Simulation summary

formula & symmetry & theory & result \\
\hline
Fe$_2$Pt$_2$O$_7$ & No. 227 & r2SCAN+U & centroid of the Fe-projected phonon DOS 177 1/cm; centroid of the Pt-projected phonon DOS 215 1/cm; centroid of the O-projected phonon DOS 500 1/cm \\
KGdS$_2$ & No. 166 & r2SCAN+rVV10 & centroid of the K-projected phonon DOS 130 1/cm; centroid of the Gd-projected phonon DOS 109 1/cm; centroid of the S-projected phonon DOS 217 1/cm \\
Rb$_6$Si$_2$O$_7$ & No. 14 & r2SCAN & centroid of the Rb-projected phonon DOS 90 1/cm; centroid of the Si-projected phonon DOS 568 1/cm; centroid of the O-projected phonon DOS 415 1/cm \\
Ba$_2$TiO$_4$ & No. 14 & r2SCAN & centroid of the Ba-projected phonon DOS 98 1/cm; centroid of the Ti-projected phonon DOS 388 1/cm; centroid of the O-projected phonon DOS 355 1/cm \\
Ca$_3$Bi$_2$ & No. 164 & r2SCAN+rVV10 & centroid of the Ca-projected phonon DOS 149 1/cm; centroid of the Bi-projected phonon DOS 68 1/cm \\
SrCaZnSb$_2$ & No. 36 & r2SCAN+rVV10 & centroid of the Sr-projected phonon DOS 97 1/cm; centroid of the Ca-projected phonon DOS 178 1/cm; centroid of the Zn-projected phonon DOS 121 1/cm; centroid of the Sb-projected phonon DOS 108 1/cm \\
BaN & No. 12 & r2SCAN+rVV10 & centroid of the Ba-projected phonon DOS 93 1/cm; centroid of the N-projected phonon DOS 354 1/cm \\
LiHoGe & P-62m & r2SCAN & mean vibrational frequency 202 1/cm; T$_D$ derived from the average phonon frequency 388 K; max. phononic bandgap width 115 1/cm; zero-point energy correction 37.6 meV per atom; specific heat c$_v$ at 298 K 0.277 J/(g K) \\
SrPbGeO4 & P212121 & r2SCAN & centroid of the Sr-projected phonon DOS 138 1/cm; centroid of the Pb-projected phonon DOS 84 1/cm; centroid of the Ge-projected phonon DOS 296 1/cm; centroid of the O-projected phonon DOS 404 1/cm \\
Nd$_2$TeS$_2$ & No. 164 & r2SCAN+rVV10 & centroid of the Nd-projected phonon DOS 105 1/cm; centroid of the Te-projected phonon DOS 91 1/cm; centroid of the S-projected phonon DOS 240 1/cm \\
VSbO$_5$ & No. 15 & r2SCAN & centroid of the V-projected phonon DOS 430 1/cm; centroid of the Sb-projected phonon DOS 229 1/cm; centroid of the O-projected phonon DOS 450 1/cm \\
CaFe2O4-type BaDy$_2$S$_4$ & - & r2SCAN+rVV10 & centroid of the Ba-projected phonon DOS 94 1/cm; centroid of the Dy-projected phonon DOS 108 1/cm; centroid of the S-projected phonon DOS 226 1/cm \\
YSb$_3$O$_9$ & No. 11 & r2SCAN & centroid of the Y-projected phonon DOS 186 1/cm; centroid of the Sb-projected phonon DOS 242 1/cm; centroid of the O-projected phonon DOS 466 1/cm \\
TlErTe$_2$ & No. 166 & r2SCAN+rVV10 & centroid of the Tl-projected phonon DOS 44 1/cm; centroid of the Er-projected phonon DOS 92 1/cm; centroid of the Te-projected phonon DOS 97 1/cm \\
Gd$_3$AlO$_6$ & No. 36 & r2SCAN & centroid of the Gd-projected phonon DOS 141 1/cm; centroid of the Al-projected phonon DOS 474 1/cm; centroid of the O-projected phonon DOS 420 1/cm \\
Ge$_2$SiSe$_4$ & No. 14 & r2SCAN+rVV10 & centroid of the Ge-projected phonon DOS 118 1/cm; centroid of the Si-projected phonon DOS 366 1/cm; centroid of the Se-projected phonon DOS 135 1/cm \\